Calculated properties

compound; symmetry; method; theoretical smallest direct gap [eV]
C3HClO3; P21/c; rVV10; 4.375